Computed values

r²SCAN gives YbSb2O4Cl (P4/mmm) a mean atoms-in-molecules (AIM) charge on Yb of 2.18 e, a mean atoms-in-molecules (AIM) charge on Sb of 1.96 e, a mean atoms-in-molecules (AIM) charge on O of -1.34 e and a mean atoms-in-molecules (AIM) charge on Cl of -0.74 e.
r²SCAN gives AsIn3S2 (#71) a mean atoms-in-molecules (AIM) charge on In of 0.98 e, a mean atoms-in-molecules (AIM) charge on As of -0.82 e and a mean atoms-in-molecules (AIM) charge on S of -1.06 e.
r²SCAN predicts that IrPtZn2 (#123) has a mean atoms-in-molecules (AIM) charge on Ir of -0.64 e, a mean atoms-in-molecules (AIM) charge on Pt of -0.66 e and a mean atoms-in-molecules (AIM) charge on Zn of 0.65 e.
r2SCAN+rVV10 predicts that GeSiTe3 (#162) has a mean atoms-in-molecules (AIM) charge on Ge of 0.46 e, a mean atoms-in-molecules (AIM) charge on Si of 0.68 e and a mean atoms-in-molecules (AIM) charge on Te of -0.38 e.
r²SCAN predicts that Ca3CuPd8 (#160) has a mean atoms-in-molecules (AIM) charge on Ca of 1.40 e, a mean atoms-in-molecules (AIM) charge on Pd of -0.54 e and a mean atoms-in-molecules (AIM) charge on Cu of 0.09 e.
r²SCAN gives BaPtSi2 (#63) a mean atoms-in-molecules (AIM) charge on Ba of 1.23 e, a mean atoms-in-molecules (AIM) charge on Pt of -1.52 e and a mean atoms-in-molecules (AIM) charge on Si of 0.14 e.
r²SCAN gives NS3Ti3 (#11) a mean atoms-in-molecules (AIM) charge on Ti of 1.70 e, a mean atoms-in-molecules (AIM) charge on N of -1.90 e and a mean atoms-in-molecules (AIM) charge on S of -1.07 e.
r²SCAN gives Ca3ZnON2 (P4/mmm) a mean atoms-in-molecules (AIM) charge on Ca of 1.48 e, a mean atoms-in-molecules (AIM) charge on Zn of 0.55 e, a mean atoms-in-molecules (AIM) charge on O of -1.52 e and a mean atoms-in-molecules (AIM) charge on N of -1.74 e.
r²SCAN gives P2RaSi2 (#105) a mean atoms-in-molecules (AIM) charge on Ra of 1.43 e, a mean atoms-in-molecules (AIM) charge on Si of 0.97 e and a mean atoms-in-molecules (AIM) charge on P of -1.69 e.
r²SCAN predicts that ZnGaAlF6 (P312) has a mean atoms-in-molecules (AIM) charge on Zn of 1.52 e, a mean atoms-in-molecules (AIM) charge on Ga of 0.95 e, a mean atoms-in-molecules (AIM) charge on Al of 2.63 e and a mean atoms-in-molecules (AIM) charge on F of -0.85 e.
r²SCAN gives Pt5Ru (#123) a mean atoms-in-molecules (AIM) charge on Ru of 0.42 e and a mean atoms-in-molecules (AIM) charge on Pt of -0.08 e.
r²SCAN predicts that AlMo6V2 (#12) has a mean atoms-in-molecules (AIM) charge on V of 0.67 e, a mean atoms-in-molecules (AIM) charge on Mo of -0.36 e and a mean atoms-in-molecules (AIM) charge on Al of 0.81 e.
r2SCAN+rVV10 gives AgGa2Se4 (I-4) a mean atoms-in-molecules (AIM) charge on Ag of 0.36 e, a mean atoms-in-molecules (AIM) charge on Ga of 1.05 e and a mean atoms-in-molecules (AIM) charge on Se of -0.62 e.
r2SCAN+rVV10 gives La4PdTe3 (#65) a mean atoms-in-molecules (AIM) charge on La of 1.51 e, a mean atoms-in-molecules (AIM) charge on Pd of -1.82 e and a mean atoms-in-molecules (AIM) charge on Te of -1.41 e.
r²SCAN predicts that Fe2Si2Sr (#70) has a mean atoms-in-molecules (AIM) charge on Sr of 1.39 e, a mean atoms-in-molecules (AIM) charge on Fe of -0.29 e and a mean atoms-in-molecules (AIM) charge on Si of -0.41 e.
r²SCAN predicts that Cu2Ga3Sr2 (#12) has a mean atoms-in-molecules (AIM) charge on Sr of 1.26 e, a mean atoms-in-molecules (AIM) charge on Cu of -0.57 e and a mean atoms-in-molecules (AIM) charge on Ga of -0.46 e.